{"formula": "Co(CO)3(NO) on partially silylated alpha-cristobalite SiO2(101) with 2.4 OSiMe3 and 2.4 OH per nm²", "case": "coverage 0.61 per nm², intact", "xc": "r2SCAN+rVV10", "remark": "one of several forms of this termination", "minimum nonbonded Co(ads)···H(surf) distance [angstrom]": 3.06}